formula; case; theory; remark; result
indium zinc oxide (amorphous, 1 In per 3 Zn); "O atom (neighbours Zn at 1.90 Å (which has 4 O), Zn at 1.93 Å (4 O), In at 2.08 Å (5 O); 2.77 Å from the defect) at an O vacancy holding two H (charge 0; as two H on metals; the missing O was bonded to 1 In and 3 Zn; nearest metals Zn at 1.9 Å, Zn at 2.1 Å, Zn at 2.2 Å, In at 2.3 Å and Zn at 3.0 Å)"; r2SCAN; "such values missed their lab check; a learned potential made the glass"; "nuclear quadrupole coupling constant C_Q of ¹⁷O 5.01 MHz; EFG asymmetry parameter η 0.54"
amorphous-phase InGaZnO4; "O atom (bonded to 2 In and 2 Ga; 3.27 Å from the defect) at an O vacancy (charge 0; the missing O was bonded to 1 In, 1 Ga and 2 Zn; nearest metals Ga at 1.5 Å, Zn at 1.7 Å, In at 2.3 Å, Zn at 2.6 Å and Zn at 3.3 Å)"; LAK on r2SCAN geometries; "such values missed their lab check; a learned potential made the glass"; nuclear quadrupole coupling constant C_Q of ¹⁷O 3.29 MHz
amorphous phase of In-Ga-Zn-O with 3:1:2 cation stoichiometry; "O atom (bonded to 1 In, 2 Ga and 1 Zn; 3.42 Å from the defect) at an O vacancy holding two H (charge 0; as two H on metals; the missing O was bonded to 2 In and 1 Ga; nearest metals In at 1.8 Å, Ga at 2.1 Å, In at 2.4 Å, Ga at 3.1 Å and Zn at 3.4 Å)"; r2SCAN; "such values missed their lab check; a learned potential made the glass; includes a lasting rearrangement of the glass"; "nuclear quadrupole coupling constant C_Q of ¹⁷O 3.42 MHz; EFG asymmetry parameter η 0.69"
amorphous In-Ga-Zn oxide (In:Ga:Zn = 1:1:2); "O atom (bonded to 1 In and 3 Zn; 3.37 Å from the defect) at interstitial H (charge -1; as H on metal; nearest metals Zn at 1.7 Å, In at 1.9 Å, Ga at 2.9 Å, Zn at 3.4 Å and Zn at 3.5 Å)"; r2SCAN; "such values missed their lab check; a learned potential made the glass; usually not the lowest form at this charge"; "nuclear quadrupole coupling constant C_Q of ¹⁷O -3.62 MHz; EFG asymmetry parameter η 0.88"